{"compound": "TlSb", "space_group": "Fm-3m", "system": "(210) surface", "method": "r2SCAN", "WF [eV]": 4.3}
{"compound": "Si3F10", "space_group": "P21", "method": "r2SCAN with independent particles and HSE06's gap", "Abbe coefficient": 53.0, "high-frequency dielectric constant ε∞ in the independent-particle approximation": 1.67, "theoretical maximum solar cell efficiency for a film 500 nm thick [%]": 0.0, "absorption coefficient at 589 nm [per μm]": 0.00}
{"compound": "Sc3VO", "space_group": "P4/mmm", "method": "r2SCAN", "computed energy band gap [eV]": 0.0}
{"compound": "MgAl4Ti5N10", "space_group": "P3m1", "system": "spin-orbit: if heavy", "method": "anisotropic Eliashberg theory in r2SCAN", "Tc (anisotropic Eliashberg, r2SCAN, any SOC correction included) [K]": 19.0}
{"compound": "Nd4Zn12PbSnGe4 (12-2)", "space_group": "Pm", "method": "r2SCAN", "surface energy σ [J m⁻²]": 0.9}
{"compound": "Au2Be3 (001)", "space_group": "Cmcm", "method": "r2SCAN", "WF [eV]": 5.0}
{"compound": "KBaBiUO7", "space_group": "Ama2", "method": "AMSET without the carriers' screening of phonons (r2SCAN's bands fitted to HSE06's, with spin-orbit coupling)", "fraction of electron scattering due to polar phonons in the pure crystal at 900 K [%]": 99, "AMSET n-type PF_best/PF_worst at 900 K and the optimal doping for the best axis": 3.6, "peak n-type thermoelectric power factor S²σ at 900 K along the most favorable axis, from AMSET [μW/(cm K²)]": 2.0, "σ (AMSET, ne = 10¹⁹ cm⁻³, T = 900 K) [S/cm]": 2, "AMSET carrier mobility at an n-type doping level of 10¹⁹ cm⁻³ and T = 900 K [cm² V⁻¹ s⁻¹]": 1}
{"compound": "Sr2ZnTaO6", "space_group": "I4/m", "method": "r2SCAN+rVV10", "net magnetic moment μ [μB/atom]": 0.1}